Simulation summary

a-InGaZnO$_{4}$ cooled at a rate of 270 × 10¹² K/s, Ga atom (bonded to 4 O; 3.34 Å from the defect) at an O vacancy holding one H (charge -1; as H on metal; the missing O was bonded to 2 In and 1 Zn; nearest metals In at 1.9 Å, In at 2.0 Å, In at 2.6 Å, Ga at 3.2 Å and Ga at 3.3 Å) by HSE06 on r2SCAN geometries (remark: such values missed their lab check; a learned potential made the glass; metals trap two of the electrons, and in HSE06 such forms are almost never as stable as charge +1; includes a lasting rearrangement of the glass) -> NQCC C_Q for Ga-71 22.6 MHz